Simulation summary

r²SCAN on r²SCAN+rVV10 geometries predicts that a c-ZrO2 (111) slab in vacuum (Fm-3m, 5 cation layers) (H2O adsorbed on both faces, 2 per 45 Å² on each) (remark: the same calculation in r2SCAN+rVV10 missed its lab check; the film left that phase as it relaxed, and what it became depends on the search; the bare film was held to its symmetry) has a mean H2O uptake energy per molecule, relative to the adsorbate-free film (negative if downhill) of -1.502 eV.
one-shot HSE06 on r²SCAN+rVV10 orbitals and geometries gives a freestanding Hf0.5Zr0.5O2 membrane with (001) faces and 6 cation layers, derived from the polar oIII polymorph (Pca2_1) (polar axis c, Hf and Zr in alternate planes, with 2 × (O replaced by NH) on each face per 26 Å² cell, faces named by its polarization as cut) (remark: not checked against measurements; the film left that phase as it relaxed, and what it became depends on the search; rough, as the bare film leaves this phase) an energy per O-to-NH exchange on the clean film by reaction with NH3 and loss of H2O (products minus reactants) of 0.901 eV.
r²SCAN+rVV10 predicts that a free-standing (001) film of 12 cation layers cut from polar orthorhombic (Pca21) HfO2 (polar axis c, with 1 × (F⁻ added on the positive face and O replaced by F on the negative face) per 26 Å² cell) (remark: not checked against measurements; rough, as the bare film leaves this phase) has a formation energy per surface charge pair from the bare film and HF, with H2O as byproduct (negative values are favorable) of -2.472 eV.